First-principles data

O-vacancy defect in low-density a-InGaZnO$_4$ (4.75 g cm⁻³), mean across 3 O positions with 3-fold coordination by In | HSE06 hybrid DFT (remark: a learned potential made the glass; not checked against measurements; the RPA puts such levels lower in energy) | transition level (+2/0) below E$_c$ 0.50 eV